Calculated properties

CdCl2-type NiI$_{2}$ | r²SCAN+U+rVV10 | average phonon frequency of the Ni atoms: 146 cm-1 | average phonon frequency of the I atoms: 92 cm-1
monoclinic BaSeO$_{4}$ (space group #14) | r²SCAN | average phonon frequency of the Ba atoms: 97 cm-1 | average phonon frequency of the Se atoms: 335 cm-1 | average phonon frequency of the O atoms: 427 cm-1
trigonal Mg$_{4}$B$_{2}$S$_{6}$O$_{25}$ (space group #147) | r²SCAN | average phonon frequency of the Mg atoms: 312 cm-1 | average phonon frequency of the B atoms: 820 cm-1 | average phonon frequency of the S atoms: 708 cm-1 | average phonon frequency of the O atoms: 544 cm-1
trigonal CaZn$_{2}$F$_{6}$ (space group #162) | r²SCAN | average phonon frequency of the Ca atoms: 224 cm-1 | average phonon frequency of the Zn atoms: 192 cm-1 | average phonon frequency of the F atoms: 277 cm-1
Se2O5 (space group P21/c) | r²SCAN+rVV10 | average phonon frequency of the Se atoms: 269 cm-1 | average phonon frequency of the O atoms: 423 cm-1
double perovskite Ca$_{2}$InNbO$_{6}$ | r²SCAN | average phonon frequency of the Ca atoms: 208 cm-1 | average phonon frequency of the In atoms: 181 cm-1 | average phonon frequency of the Nb atoms: 253 cm-1 | average phonon frequency of the O atoms: 406 cm-1
Cr4Se3S3 (space group R3) | r²SCAN | average phonon frequency of the Cr atoms: 220 cm-1 | average phonon frequency of the Se atoms: 164 cm-1 | average phonon frequency of the S atoms: 266 cm-1
orthorhombic BaCu(PO$_{4}$)F (space group #19) | r²SCAN | average phonon frequency of the Ba atoms: 96 cm-1 | average phonon frequency of the Cu atoms: 206 cm-1 | average phonon frequency of the P atoms: 632 cm-1 | average phonon frequency of the O atoms: 494 cm-1 | average phonon frequency of the F atoms: 262 cm-1
rock-salt MnO (space group Fm-3m) | r²SCAN+U | average phonon frequency of the Mn atoms: 186 cm-1 | average phonon frequency of the O atoms: 347 cm-1
trigonal SrCaAg$_{2}$As$_{2}$ (space group #164) | r²SCAN | centroid of the phonon DOS: 119 cm-1 | equivalent Debye temperature for the first phonon frequency moment: 229 K | largest gap in the phonon spectrum: 0 cm-1 | ZPVE: 22.2 meV/atom | constant-volume specific heat (Cv, 298 K): 0.294 kJ/(kg K)
monoclinic YPO$_{4}$·2H$_{2}$O (space group #15) | r²SCAN+rVV10 | average phonon frequency of the Y atoms: 189 cm-1 | average phonon frequency of the H atoms: 1665 cm-1 | average phonon frequency of the P atoms: 649 cm-1 | average phonon frequency of the O atoms: 472 cm-1
L10 MnGa (space group P4/mmm) | r²SCAN | average phonon frequency of the Mn atoms: 179 cm-1 | average phonon frequency of the Ga atoms: 158 cm-1
monoclinic BaCu(TeO$_{3}$)$_{2}$ (space group #15) | r²SCAN | average phonon frequency of the Ba atoms: 87 cm-1 | average phonon frequency of the Cu atoms: 212 cm-1 | average phonon frequency of the Te atoms: 176 cm-1 | average phonon frequency of the O atoms: 405 cm-1
InAlWO6 (space group P-31c) | r²SCAN | average phonon frequency of the In atoms: 161 cm-1 | average phonon frequency of the Al atoms: 409 cm-1 | average phonon frequency of the W atoms: 190 cm-1 | average phonon frequency of the O atoms: 489 cm-1
rhombohedral Al$_{2}$(SeO$_{4}$)$_{3}$ (space group #148) | r²SCAN | average phonon frequency of the Al atoms: 394 cm-1 | average phonon frequency of the Se atoms: 359 cm-1 | average phonon frequency of the O atoms: 482 cm-1
monoclinic IrSb$_{2}$ (space group #14) | r²SCAN | average phonon frequency of the Ir atoms: 140 cm-1 | average phonon frequency of the Sb atoms: 157 cm-1